Compound & Space group & System & Theory & Remark & K0 [GPa] \\
\hline
ordered Ta₀.₂₅Nb₀.₇₅S₂ & P2/m, #10 & - & SevenNet-0 (machine-learned potential) & - & 45 \\
Al₁₂Nb & Im-3, #204 & - & MACE-MPA-0 (machine-learned potential) & - & 87 \\
Cd5S2SeTe2 & I-4m2 & - & Stillinger-Weber (force field) & - & 50 \\
wurtzite SiGe & P63mc & - & PET-OMAD-S (machine-learned potential) & - & 77 \\
SrFePt & Imma & - & PET-OMat-S (machine-learned potential) & - & 89 \\
ordered Ta₀.₆Nb₀.₄C & C2/m, #12 & - & SevenNet-0 (machine-learned potential) & - & 306 \\
SnPbO₃ & Pm-3m, #221 & in the unit cell of BaSnO₃ & DFT (PBE) & - & 116 \\
AlSrGeH & P3m1, #156 & - & DFT (PBE) & - & 47 \\
Ga₄PN₃ & P-43m, #215 & - & GFN1-xTB (tight binding) & - & 85 \\
NiPdIrSi₆ & Imm2, #44 & - & PET-OMat-S (machine-learned potential) & - & 149 \\
Al4SbAs3 & P-43m & - & PBE+D3 & - & 64 \\
ordered Hf₀.₂₅Zr₀.₇₅N & Pm-3m, #221 & - & DFT (PBEsol) & - & 274 \\
RbP₂BiSe₆ & P2₁, #4 & - & PET-OMat-S (machine-learned potential) & - & 13 \\
B1 VC & - & - & MACE-MPA-0 (machine-learned potential) & - & 352 \\
L12 Al₃Y & Pm-3m, #221 & - & r2SCAN meta-GGA & - & 81 \\
LiMgAlF6 & P-31c & - & SevenNet-0 (machine-learned potential) & - & 80 \\
Ta3Se8 & R-3 & - & MACE-MPA-0 (machine-learned potential) & - & 34 \\
Cu₅YBa₂S₆ & C2/m, #12 & - & MACE-MPA-0 (machine-learned potential) & - & 51 \\
cubic perovskite RuBaO₃ & Pm-3m, #221 & - & r2SCAN meta-GGA & doubtful & 172 \\
TiCuAl2 & R3m & - & EAM (force field) & - & 83 \\
Al₄PAs₂Sb & R3m, #160 & - & MACE-MPA-0 (machine-learned potential) & - & 76 \\
Ru₂Ti₂CN & I-4m2, #119 & - & PET-OMat-S (machine-learned potential) & - & 200 \\
Co3NiCu4 & C2 & - & MACE-MPA-0 (machine-learned potential) & - & 162 \\
Ti₂PbSrO₆ & Fm-3m, #225 & - & DFT (PBEsol) & - & 188 \\
GaIn₂Sb₃ & P3m1, #156 & - & PET-OMAD-S (machine-learned potential) & - & 43 \\
Ti₂LaKO₆ & Fm-3m, #225 & in the unit cell of KLaHf₂O₆ & LDA+U & - & 97 \\
chalcopyrite SnMgAs₂ & - & - & DFT (PBEsol) & - & 51 \\
AlInSc₂N₄ & R-3m, #166 & - & PET-OMat-S+D3(BJ) (machine-learned potential) & - & 202 \\
Hf2ZrCN2 & I4/mmm & - & MACE-MPA-0 (machine-learned potential) & - & 275 \\
Ga3PAs2 & I-4m2 & - & MACE-MPA-0 (machine-learned potential) & - & 71 \\
PtSi & P4/nmm, #129 & - & optB88-vdW & - & 160 \\
Sb2ScAlO6 & C2/m & - & PET-OMat-S (machine-learned potential) & - & 117 \\